## adsorbed Mn monomer on Rh(111) stretched biaxially by 3%
transition-state theory on r2SCAN+rVV10 with PBEsol's prefactor results
remark: not checked against measurements; the slab's magnetism may be an artefact; only a scale, as the barrier is under 3 kT
rate per path of hopping in the easiest direction (250 °C): 1.4e+11 s⁻¹
rate per path of hopping in the easiest direction (400 °C): 2.7e+11 s⁻¹

## adsorbed Cu monomer on Pt(111) stretched biaxially by 3%
transition-state theory on r2SCAN+rVV10 with PBEsol's prefactor results
remark: not checked against measurements; the slab's magnetism may be an artefact
rate per path of hopping in the easiest direction (25 °C): 8.5e+08 s⁻¹
rate per path of hopping in the easiest direction (100 °C): 4.3e+09 s⁻¹
rate per path of hopping in the easiest direction (250 °C): 2.7e+10 s⁻¹
rate per path of hopping in the easiest direction (400 °C): 7.6e+10 s⁻¹

## a single Cr adatom on Si(111), with one F on each top Si atom
transition-state theory on HSE06//r2SCAN+rVV10 with r2SCAN+rVV10's prefactor results
remark: the same calculation in r2SCAN+rVV10 missed its lab check on barriers; the program warned about an electronic state; an idealized termination; only a scale, as the barrier is under 3 kT
rate per path of hopping in the easiest direction (250 °C): 3.2e+11 s⁻¹
rate per path of hopping in the easiest direction (400 °C): 5.5e+11 s⁻¹

## a single Bi adatom on W(110)
transition-state theory on RPBE with r2SCAN+rVV10's prefactor results
remark: the same calculation in r2SCAN+rVV10 missed its lab check on barriers
rate per path of hopping in the easiest direction (25 °C): 5000 s⁻¹
rate per path of hopping in the easiest direction (100 °C): 250000 s⁻¹
rate per path of hopping in the easiest direction (250 °C): 2.2e+07 s⁻¹
rate per path of hopping in the easiest direction (400 °C): 2.6e+08 s⁻¹

## single Ta adatom on monolayer h-BN under 3% of biaxial tension
transition-state theory on PBEsol results
remark: the same calculation in r2SCAN+rVV10 missed its lab check on barriers; the prefactor is assumed, and may be tenfold off
rate per path of hopping in the easiest direction (25 °C): 1.8e+06 s⁻¹
rate per path of hopping in the easiest direction (100 °C): 4.6e+07 s⁻¹
rate per path of hopping in the easiest direction (250 °C): 2e+09 s⁻¹
rate per path of hopping in the easiest direction (400 °C): 1.8e+10 s⁻¹

## a single Pt adatom on Cu(110) under 1.5% of biaxial compression
transition-state theory on RPBE with r2SCAN+rVV10's prefactor results
remark: not checked against measurements
rate per path of hopping in the easiest direction (25 °C): 41000 s⁻¹
rate per path of hopping in the easiest direction (100 °C): 1.4e+06 s⁻¹
rate per path of hopping in the easiest direction (250 °C): 8.1e+07 s⁻¹
rate per path of hopping in the easiest direction (400 °C): 7.6e+08 s⁻¹

## adsorbed Ni monomer on Ir(111) stretched biaxially by 1.5%
transition-state theory on RPBE with r2SCAN+rVV10's prefactor results
remark: not checked against measurements; functionals disagree on its spin
rate per path of hopping in the easiest direction (25 °C): 3.5e+08 s⁻¹
rate per path of hopping in the easiest direction (100 °C): 2.2e+09 s⁻¹
rate per path of hopping in the easiest direction (250 °C): 1.8e+10 s⁻¹
rate per path of hopping in the easiest direction (400 °C): 5.6e+10 s⁻¹

## Pb adatom on Ta(110)
transition-state theory on RPBE with r2SCAN+rVV10's prefactor results
remark: the same calculation in r2SCAN+rVV10 missed its lab check on barriers
rate per path of hopping in the easiest direction (25 °C): 9.3e+09 s⁻¹
rate per path of hopping in the easiest direction (100 °C): 2.2e+10 s⁻¹

## Ge adatom on Mg(0001)
transition-state theory on RPBE with r2SCAN+rVV10's prefactor results
remark: the same calculation in r2SCAN+rVV10 missed its lab check on barriers; only a scale, as the barrier is under 3 kT
rate per path of hopping in the easiest direction (100 °C): 1.6e+11 s⁻¹
rate per path of hopping in the easiest direction (250 °C): 3.5e+11 s⁻¹
rate per path of hopping in the easiest direction (400 °C): 5.5e+11 s⁻¹

## N adatom on Au(111)
transition-state theory on r2SCAN+rVV10 results
remark: this method missed its lab check on barriers
rate per path of hopping in the easiest direction (25 °C): 64 s⁻¹
rate per path of hopping in the easiest direction (100 °C): 11000 s⁻¹
rate per path of hopping in the easiest direction (250 °C): 4.1e+06 s⁻¹
rate per path of hopping in the easiest direction (400 °C): 1.1e+08 s⁻¹

## Ga monomer on monolayer WS₂
transition-state theory on PBEsol with r2SCAN+rVV10's prefactor results
remark: the same calculation in r2SCAN+rVV10 missed its lab check on barriers; only a scale, as the barrier is under 3 kT
rate per path of hopping in the easiest direction (400 °C): 1.3e+11 s⁻¹

## a single Ni adatom on Ti(0001) under 3% of biaxial tension
transition-state theory on RPBE with PBEsol's prefactor results
remark: not checked against measurements; the adatom is metastable, as it's lower once it enters or rearranges the surface; only a scale, as the barrier is under 3 kT
rate per path of hopping in the easiest direction (400 °C): 2.9e+11 s⁻¹

## F adatom on Mo(211)
transition-state theory on RPBE with r2SCAN+rVV10's prefactor results
remark: the same calculation in r2SCAN+rVV10 missed its lab check on barriers
rate per path of hopping in the easiest direction (25 °C): 1.1e+08 s⁻¹
rate per path of hopping in the easiest direction (100 °C): 9.9e+08 s⁻¹
rate per path of hopping in the easiest direction (250 °C): 1.3e+10 s⁻¹
rate per path of hopping in the easiest direction (400 °C): 5.2e+10 s⁻¹

## a single Sn adatom on diamond(111), with one H on each top C atom
transition-state theory on PBEsol results
remark: the same calculation in r2SCAN+rVV10 missed its lab check on barriers; the prefactor is assumed, and may be tenfold off; only a scale, as the barrier is under 3 kT
rate per path of hopping in the easiest direction (25 °C): 3.6e+12 s⁻¹
rate per path of hopping in the easiest direction (100 °C): 5e+12 s⁻¹
rate per path of hopping in the easiest direction (250 °C): 8e+12 s⁻¹
rate per path of hopping in the easiest direction (400 °C): 1.1e+13 s⁻¹

## a single Co adatom on Al(111) under 1.5% of biaxial compression
transition-state theory on RPBE with r2SCAN+rVV10's prefactor results
remark: not checked against measurements; the adatom is metastable, as it's lower once it enters or rearranges the surface; functionals disagree on its spin; only a scale, as the barrier is under 3 kT
rate per path of hopping in the easiest direction (25 °C): 5e+11 s⁻¹
rate per path of hopping in the easiest direction (100 °C): 7.5e+11 s⁻¹
rate per path of hopping in the easiest direction (250 °C): 1.2e+12 s⁻¹
rate per path of hopping in the easiest direction (400 °C): 1.5e+12 s⁻¹

## Fe adatom on Nb(110)
transition-state theory on RPBE with r2SCAN+rVV10's prefactor results
remark: the same calculation in r2SCAN+rVV10 missed its lab check on barriers; functionals disagree on its spin
rate per path of hopping in the easiest direction (25 °C): 1.1e+07 s⁻¹
rate per path of hopping in the easiest direction (100 °C): 1.2e+08 s⁻¹
rate per path of hopping in the easiest direction (250 °C): 1.9e+09 s⁻¹
rate per path of hopping in the easiest direction (400 °C): 8.6e+09 s⁻¹